Simulation summary

crystal  space group  system  theory  result  measured
ordered PbS₀.₅Se₀.₅  P4/nmm  -  r²SCAN  cell parameter a 4.302 Å; c lattice constant 12.15 Å  -
wolframite InNbO₄  -  Ti_Nb defect, 1/4 substitution  r²SCAN  cell parameter a 4.831 Å; lattice parameter b 5.797 Å; c lattice constant 5.167 Å; mean dopant-site bond length (CN = 6) 1.985 Å; change in average atomic volume -0.584 %  -
rock-salt ScN  Fm-3m  O substituting for N, 6.25% O  PBE  cell parameter a 4.505 Å; mean dopant-site bond length (CN = 6) 2.290 Å; change in average atomic volume -0.338 %  -
rock-salt FNa  Fm-3m  Li_Na defect, 1/16 substitution  PBEsol  cell parameter a 4.596 Å; mean dopant-site bond length (CN = 6) 2.192 Å; change in average atomic volume -2.003 %  -
Hf  Cmcm  -  PBEsol  cell parameter a 3.153 Å; lattice parameter b 5.470 Å; c lattice constant 4.993 Å; crystal density 13.77 g cm⁻³; mean nearest-neighbour (NN) spacing 3.090 Å; mean nearest-neighbour (NN) distance of hafnium for a coordination number of 12 3.123 Å  Hf (α, hexagonal, P63/mmc): density 13.31 g/cm³ (293 K)
ordered W₀.₂₅Mo₀.₇₅S₂  Pmm2  Ta_Mo defect (site 3 of 3), 1/6 substitution  PBE+D3(BJ)  cell parameter a 3.177 Å; lattice parameter b 11.94 Å; c lattice constant 5.502 Å; mean dopant-site bond length (CN = 6) 2.429 Å; change in average atomic volume 0.536 %  -
CoFe₂Mn  P2/m  Ni_Fe defect, 6.25% Ni-doped  PBE  cell parameter a 2.463 Å; lattice parameter b 4.007 Å; c lattice constant 4.703 Å; mean dopant-site bond length (CN = 8) 2.473 Å; change in average atomic volume 0.301 %  -
FeSi-type RuSi  P213  Ge substituting for Si, 1 in 16  PBEsol  cell parameter a 4.698 Å; mean dopant-site bond length (CN = 13) 2.726 Å; change in average atomic volume 0.624 %  -
ordered CdTe₀.₇₅Se₀.₂₅  P-43m  -  PBE  cell parameter a 6.515 Å  -
wurtzite Si₀.₅Ge₀.₅  P6₃mc  -  PBE  cell parameter a 3.941 Å; c lattice constant 6.511 Å  -
BiLi₂NbO₆  R-3  Zr_Nb defect, 1/4 substitution  PBEsol  cell parameter a 5.236 Å; c lattice constant 14.38 Å; mean dopant-site bond length (CN = 6) 2.073 Å; change in average atomic volume 1.418 %  -
C₂Ti₃W  Ima2  -  r²SCAN  cell parameter a 6.093 Å; lattice parameter b 8.282 Å; c lattice constant 6.076 Å  -
CoFeLi₂P₂  P-4m2  -  PBE  cell parameter a 3.673 Å; c lattice constant 5.836 Å  -
epsilon-H₂Hf  -  W_Hf defect, 1/16 substitution  r²SCAN  cell parameter a 3.428 Å; c lattice constant 4.324 Å; mean dopant-site bond length (CN = 8) 1.939 Å; change in average atomic volume -1.091 %  -
ordered NiSi₀.₇₅Ge₀.₂₅  Pm  Zn_Si defect (next to 2 Ge and 6 Ni), 8.33% Zn-doped  PBEsol  cell parameter a 5.221 Å; lattice parameter b 3.298 Å; c lattice constant 5.666 Å; mean dopant-site bond length (CN = 8) 2.508 Å; change in average atomic volume 0.412 %  -
CHf  P6₃mc  vanadium-on-Hf substitution (3-fold site), 6.25% V-doped  PBEsol  cell parameter a 3.738 Å; c lattice constant 9.512 Å; mean dopant-site bond length (CN = 3) 1.952 Å; change in average atomic volume 1.348 %  -